Simulation summary

Formula; System; Method; Remark; Result
amorphous HfO2 with 6.7 OH per nm², carrying the product of Ru(chd)(CO)3 → Ru(chd)(CO)2* + CO; reaction Ru(chd)(CO)2* + H2 → Ru(chd)(CO)(H2)* + CO, 1.19 nm² cell; optB88-vdW//r2SCAN+rVV10; "not checked against measurements; one patch of a glass that a learned potential made"; "activation barrier (from the adsorbed state) 1.49 eV; transition-state energy (relative to the separated reactants) 1.36 eV; reaction energy (from the separated reactants to the adsorbed products) 1.37 eV; reaction energy (from the separated reactants to the separated products) 1.65 eV; desorption energy of the gaseous product 0.28 eV"
TiN(111), with a full layer of O in the places of the next N, and H on one O in three; "reaction Ru(PhEt)(Et-chd) → C16H21Ru* + H* (by C-H scission; Ru(PhEt)(Et-chd) = (1-ethyl-1,4-cyclohexadiene)(ethylbenzene)ruthenium), 0.93 nm² cell"; r2SCAN+rVV10; "this method missed its lab check on barriers; crowded by its periodic images"; "activation barrier (from the adsorbed state) 3.26 eV; transition-state energy (relative to the separated reactants) 1.86 eV"
α-cristobalite SiO2(101) with a surface OCH3 density of 4.9 nm⁻²; reaction HfCl4 → HfCl3* + Cl* (opening one of the surface's Si-O bonds), cell footprint 1.63 nm²; rev-vdW-DF2//r2SCAN+rVV10; "r2SCAN+rVV10 missed its lab check on barriers; a higher saddle may lie on the way"; "activation barrier (from the adsorbed state) 1.69 eV; transition-state energy (relative to the separated reactants) 0.94 eV"
amorphous Al2O3 with 7.2 OH per nm²; "reaction C11H19O2* + H2 → Hthd + H* at a full inhibitor layer of 2,2,6,6-tetramethyl-3,5-heptanedione (enol) (bound by Hthd + OH* → C11H19O2* + H2O; 1.8 per nm²), 1.11 nm² cell"; ωB97M-V//r2SCAN+rVV10; "r2SCAN+rVV10 missed its lab check on layers' densities and losses; a higher saddle may lie on the way; crowded by its periodic images; one patch of a glass that a learned potential made; the slab has a lower form"; "activation barrier (from the adsorbed state) 2.11 eV; transition-state energy (relative to the separated reactants) 1.94 eV"
Si(100)-(2×1), with one NH2 and one H on each dimer, and every NH2 on the same side of the row; reaction N-H* + Ru(dmbd)(CO)3 → N-Ru(CO)3(dmbd·H)* (Ru(dmbd)(CO)3 = tricarbonyl(2,3-dimethylbutadiene)ruthenium), 1.18 nm² cell; r2SCAN+rVV10; "this method missed its lab check on barriers; a lower path may exist"; "activation barrier (from the adsorbed state) 1.70 eV; transition-state energy (relative to the separated reactants) 1.08 eV"
amorphous Si3N4 surface with 4.3 NH2 nm⁻² and 4.3 NH nm⁻²; reaction N-H* + Ir(acac)3 → N-Ir(acac)2* + Hacac (Ir(acac)3 = tris(acetylacetonato)iridium), cell footprint 2.33 nm²; r2SCAN+rVV10; "this method missed its lab check on barriers; its edge-sharing tetrahedra may be unusually reactive; one patch of a glass that a learned potential made; the slab has a lower form"; "activation barrier (from the adsorbed state) 1.77 eV; transition-state energy (relative to the separated reactants) 0.69 eV"
amorphous WO3 with 4.1 OH per nm² (a model of tungsten's native oxide), carrying the product of O-H* + Mo(NMe2)4 → O-Mo(NMe2)3* + HNMe2; reaction Mo(NMe2)3* + H2 → MoH(NMe2)2* + HNMe2, 1.46 nm² cell; rev-vdW-DF2//r2SCAN+rVV10; "not checked against measurements; one patch of a glass that a learned potential made; the precursor's own reaction is doubtful"; "activation barrier (from the adsorbed state) 0.94 eV; transition-state energy (relative to the separated reactants) 0.87 eV; reaction energy (from the separated reactants to the adsorbed products) -0.10 eV; reaction energy (from the separated reactants to the separated products) 1.09 eV; desorption energy of the gaseous product 1.19 eV"
clean (0001) surface of ruthenium; reaction Ir(acac)3 → Ir(acac)2* + acac* (Ir(acac)3 = tris(acetylacetonato)iridium), cell footprint 1.57 nm²; RPBE//r2SCAN+rVV10; "r2SCAN+rVV10 missed its lab check on barriers; crowded by its periodic images; the adsorbed molecule has a nearly broken bond"; activation barrier (from the adsorbed state) 1.29 eV
clean (110) surface of tungsten; "reaction [C6H5N]H* + Mo(NMe2)4 → [C6H5N]Mo(NMe2)3* + HNMe2 (Mo(NMe2)4 = tetrakis(dimethylamido)molybdenum) at a full inhibitor layer of aniline (bound by aniline → C6H6N* + ½ H2; 2.7 per nm²), less one molecule per cell,, cell footprint 1.48 nm²"; r2SCAN+rVV10; "not checked against measurements; its electronic state is in doubt"; activation barrier (from the adsorbed state) 1.01 eV
amorphous TiO2 (4.1 OH/nm²) after O-H* + RuCpEt(CO)2 → O-Ru(C5H5)(CO)2* + C2H6; reaction Ru(C5H5)(CO)2* + H2 → RuH(CO)2* + CpH, cell footprint 1.46 nm²; optB88-vdW//r2SCAN+rVV10; "not checked against measurements; one patch of a glass that a learned potential made"; "activation barrier (from the adsorbed state) 2.32 eV; transition-state energy (relative to the separated reactants) 2.20 eV; reaction energy (from the separated reactants to the adsorbed products) 0.59 eV; reaction energy (from the separated reactants to the separated products) 2.60 eV; desorption energy of the gaseous product 2.01 eV"
bare Cu(111); "reaction 2 PC8H18O3* → PC8H18O2* + PC8H17O3* + HO* at a full inhibitor layer of octylphosphonic acid (bound by OctPO3H2 → PC8H18O3* + ½ H2; 5.4 per nm²), 1.48 nm² cell"; rev-vdW-DF2//r2SCAN+rVV10; "r2SCAN+rVV10 missed its lab check on layers' densities and losses; a lower path may exist; other bonds change too"; activation barrier 2.60 eV
amorphous Si2N2O with 1.7 NH2, 3.4 OH and 3.4 NH per nm²; reaction N-H* + Mo(PhEt)2 → N-Mo(PhEt)(PhEt·H)* (Mo(PhEt)2 = bis(ethylbenzene)molybdenum), 1.18 nm² cell; ωB97M-V//r2SCAN+rVV10; "r2SCAN+rVV10 missed its lab check on barriers; a lower path may exist; crowded by its periodic images; its edge-sharing tetrahedra may be unusually reactive; one patch of a glass that a learned potential made; the slab has a lower form"; "activation barrier (from the adsorbed state) 2.73 eV; transition-state energy (relative to the separated reactants) 1.63 eV"